dried a-SiO2 with strained, exposed Si and 1.4 × 10¹⁴ free OH groups per cm², band of the bend of OH bonded to Si (mixed with the motion of the slab's own bonds; the higher in wavenumber of 2 such; one mode per cell), simulation cell of 1.5 nm² / rev-vdW-DF2 (remark: such values missed their lab check in r2SCAN+rVV10; one small patch, and a learned potential made the glass) / harmonic wavenumber: 851 cm-1